DFT results

Within DFT (r2SCAN), Ti<sub>5</sub>Ga in No. 65 is found to have a density of 5.151 g/cm³, a mean distance to the nearest neighbour of 2.845 Å, a lattice constant a of 4.034 Å, a lattice constant b of 12.30 Å, a lattice constant c of 4.014 Å and a mean distance from the Ga site to its 12 nearest neighbours of 2.855 Å.
Within DFT-LDA, BaNiBr<sub>6</sub> in No. 166 is found to have a density of states within about 0.2 eV of the Fermi level of 0.471 states/eV per atom.
Lu<sub>3</sub>O<sub>4</sub>At in No. 123 was studied in DFT-LDA, where its calculated smallest direct gap equals 1.437 eV.
Within PBEsol+DMFT, BaSrRhPb in No. 160 (on the lattice of BaSrRhGe) is found to have a largest lasting moment of a d shell in the paramagnet of 0.044 μB, a largest instantaneous moment of a d shell of 1.019 μB and a mass enhancement of the quasiparticles of 1.029.
Within TM, Si<sub>2</sub>S<sub>3</sub> in No. 162 is found to have a density of states within about 0.2 eV of the Fermi level of 0.345 states/eV per atom.
CoAuAl in No. 216 was studied in DFT-LDA (remark: not the ground state), where its density of states within about 0.2 eV of the Fermi level equals 1.939 states/eV per atom, its mean Fermi velocity equals 1.632 10⁵ m/s, its spin polarisation near the Fermi level equals -75.44 % and its largest spin moment on one atom equals 1.386 μB.
hexagonal niobium disilicide was studied in DFT (r2SCAN), where its lattice constant a equals 4.796 Å, its lattice constant c equals 6.579 Å, its density equals 5.668 g/cm³, its mean distance to the nearest neighbour equals 2.576 Å and its shortest distance from Nb to another atom equals 2.613 Å. Experiment gives it a = 4.797 Å (hexagonal) and a density of 5.65 g/cm³ (CrSi2 type, from lattice parameters).
Within DFT (r2SCAN), Pd<sub>2</sub>CuSn<sub>4</sub> in No. 166 (+3% biaxial strain in the (11-20) plane) is found to have a lattice constant c of 28.03 Å, a density of 8.397 g/cm³, a mean distance to the nearest neighbour of 2.704 Å, a shortest distance from Cu to its first shell of neighbours of 2.659 Å, a longest distance from Cu to its first shell of neighbours of 2.792 Å and a strain normal to the (11-20) plane of -3.772 %.